Computed values

Compound; Space group; Method; Result
Zn2Sn3O8; C2/m; r²SCAN; "maximum phonon frequency 669 1/cm; frequency of the uppermost LO branch as q → 0 669 1/cm; mean phonon frequency 360 1/cm; ΘD from the first moment of the phonon DOS 690 K; widest phononic band gap 0 1/cm; ZPVE 66.9 meV per atom"
alpha-LiNH2; -; r²SCAN; "electron Fröhlich coupling constant 2.40; electron polaron binding energy 169 meV; polaronic electron mass 0.91 m_0; hole Fröhlich coupling constant 9.40; ⟨ħω_LO⟩ 68 meV"